Computed values

When N incorporated on the O sublattice next to F incorporated on the O sublattice (NO–FO) in m-hafnium oxide (in its lowest form at each charge) is calculated with r2SCAN meta-GGA (remark: the pair may not be bound; the supercell may bias an open shell's anisotropy; not checked against measurements), the slope of the formation energy with tensile biaxial strain in the (001) plane (charge +3, Fermi level at the valence band top) is -34 meV/% and the slope of the formation energy with tensile strain under uniaxial stress along [100] (charge +3, Fermi level at the valence band top) is 49 meV/%.